Task: estimate the HSEsol result for the neutral point defect Va_Cu in CuFrCl3 (C2/c) (30-atom cell).
Answer: calculated widest gap in the density of states around E_F 2.880 eV, calculated gap between the highest occupied and lowest unoccupied levels 1.145 eV, total spin magnetic moment of the cell 3 μ_B and maximum spin magnetic moment on a single atom 0.630 μ_B